Calculated properties

Crystal, Space group, System, Functional, Calculated band-gap energy [eV], experiment
4H-silicon carbide, -, "(10-10) face, 10.7 Å film with H-terminated surfaces", PBE0@PBE, 4.23, "bulk SiC (4H, P63mc): band gap = 3.3 eV (indirect)"
orthorhombic Au-Al compound AuAl, "Pnma, orthorhombic", "(001) face, d_slab = 9.4 Å", LDA, 0.00, "bulk AuAl (phase not stated): band gap = 0 eV (metallic, no gap)"
orthorhombic Al2O3 (aluminum oxide), "Pbcn, orthorhombic", -, HSE06, 7.11, Al2O3 (phase not stated): band gap = 8.7 eV (approximate value)
monoclinic magnesium zinc oxide (MgZnO2), "Cm, monoclinic", -, optB88-vdW, 2.14, Mg0.5Zn0.5O (alloy): band gap = 4.5 eV (film)